DFT results

* Ba2SrTi3O9 (Pm): WC CBM effective mass 0.66 m₀
* rock-salt NaBr (Fm-3m): AM05 CBM effective mass 0.32 m₀
* rock-salt rubidium fluoride (Fm-3m), -3% biaxial strain in (110), no Poisson relaxation: GGA-PBE CBM effective mass 0.47 m₀
* ordered Mg0.25Zn0.75Te (P3m1): GGA-PBEsol CBM effective mass 0.09 m₀
* AgCuCl2 (P3m1): GFN1-xTB (tight binding) CBM effective mass 0.69 m₀
* ScPS4 (I-4): GGA-PBEsol CBM effective mass 3.28 m₀
* BaCl2 (P-62m), -1% uniaxial strain along [11-20]: LDA CBM effective mass 0.56 m₀
* BN (boron nitride) (P6_3/mmc), under biaxial strain of -1% in the (0001) plane: non-SCC DFTB+LJ (tight binding) CBM effective mass 0.58 m₀
* 4H-SnS2 (P63mc): r²SCAN+D3(BJ) CBM effective mass 0.40 m₀
* InGaAl2Se6 (Cm): GLLB-SC CBM effective mass 0.31 m₀
* Mg3Sn2O5 (I4/mmm): GGA-PBEsol CBM effective mass 0.28 m₀
* Ti2N2O (Cmc21): GGA-PBEsol CBM effective mass 0.93 m₀
* NaLiCl2 (P4/mmm): LDA CBM effective mass 0.40 m₀
* KSn4P3O12 (R3c): GGA-PBEsol (remark: doubtful: the result may have an error that comes from the set-up or the analysis) CBM effective mass 1.34 m₀
* Sr3CaPtO6 (R-3c): MS2 (remark: doubtful) CBM effective mass 3.37 m₀
* cubic perovskite SZO: LAK CBM effective mass 0.53 m₀
* In2GaAlS6 (R3): GGA-PBE CBM effective mass 0.09 m₀
* ordered Sn1.5Ge1.5N4 (C2): GLLB-SC CBM effective mass 0.16 m₀
* Tl3AsSe3 (thallium arsenic selenide) (R3m), under biaxial strain of +2% in the (10-10) plane: GGA-PBE CBM effective mass 0.43 m₀
* ordered Ga1.5Al0.5O3 (R3): PBE+D3(BJ) CBM effective mass 0.26 m₀
* Zn2SeTe (P3m1), +1% biaxial strain in the (10-10) plane: GGA-PBE CBM effective mass 0.07 m₀
* MgSnO2 (P4mm): rVV10 CBM effective mass 0.53 m₀
* La2ScAlO6 (Fm-3m): SCAN CBM effective mass 0.58 m₀
* cubic rubidium hexabromostannate, under biaxial strain of +1% in the (110) plane: GGA-PBE CBM effective mass 0.40 m₀
* willemite-II silicon nitride, +2.4% [111] uniaxial strain: GLLB-SC (remark: doubtful) CBM effective mass 0.37 m₀ [measured: Si3N4 (amorphous): electron mass = 0.5 m_e (film, approximate value)]
* zinc-blende ZnSe (F-43m), +3.6% biaxial strain in (001), no Poisson relaxation: r²SCAN CBM effective mass 0.11 m₀ [measured: unstrained ZnSe (cubic, F-43m): electron mass = 0.16 m_e]
* Ca2SrP2O8 (R-3m), +1.2% [0001] uniaxial strain: PBEsol+D3(BJ) CBM effective mass 1.14 m₀
* LaBaAlTiO6 (F-43m): SCAN (remark: doubtful) CBM effective mass 1.65 m₀
* K2BiSbS4 (C2/m): GGA-PBEsol CBM effective mass 0.24 m₀
* ordered Mg0.5Zn0.5O (P-3m1), -2.4% [11-20] uniaxial strain: GGA-PBEsol CBM effective mass 0.30 m₀
* LaBiSc2O6 (P-3m1): GGA-PBE CBM effective mass 0.53 m₀
* ordered Hf0.5Ti0.5O2 (P-4m2): r²SCAN (remark: doubtful) CBM effective mass 1.19 m₀